Calculated properties

| crystal | symmetry | method | remark | B/G | speed of longitudinal sound waves [km/s] | shear-wave speed cs [km/s] | average sound velocity [km/s] | T_Debye [K] | κL,min [W m⁻¹ K⁻¹] |
|---|---|---|---|---|---|---|---|---|---|
| GaIn3Sr2 | Cm, no. 8 | DFT-r2SCAN | metallic, and in good metals electrons carry most of the heat | 1.59 | 3.60 | 2.11 | 2.34 | 228 | 0.47 |